DFT results

When the (100) surface of Sc5CN4 [I4/m] (10.7 Å film) is calculated with HISS, the electron work function is 4.1 eV.
When a slab cut parallel to the (100) plane of intermetallic YAu (~11 Å thick, outermost Au replaced by Pd) is calculated with DFT-PBEsol, the electron work function is 3.5 eV.